DFT results

According to ωB97X-D3(BJ), the gas-phase protolysis ScCp2Cl + HCOOH → Sc(HCOO)Cp2 + HCl has a Sc-O bond length in the first product (bond formed by the reaction) of 2.19 angstrom, a Mayer bond index for the Sc-O bond formed in the first product of 1.07, a first product's Hirshfeld charge on scandium of 0.45 e, a length of the new hydrogen–chlorine bond in the second reaction product of 1.28 angstrom and a H–Cl Mayer bond order in the second product (new bond) of 0.99.